Within PBEsol, Fe2V3C2 in I4/mmm is found to have an elastic shear modulus of 154 GPa and a Young's modulus of 389 GPa.
Within r2SCAN, Sn4Ge in Imma is found to have an elastic shear modulus of 28 GPa and a Young's modulus of 69 GPa.
chalcopyrite BeSiN2 was studied in r2SCAN, where its elastic shear modulus equals 188.4 GPa and its Young's modulus equals 447 GPa.
Ir2CrTi in I4/mmm was studied in r2SCAN, where its elastic shear modulus equals 118 GPa and its Young's modulus equals 305 GPa.